{"formula": "Al2GaInO6", "sg": "R3", "xc": "r²SCAN", "remark": "doubtful: it includes the strain energy of another functional's geometry", "formation energy referenced to the R3c phases of GaAlO3 and InAlO3 [meV per atom]": 14.63}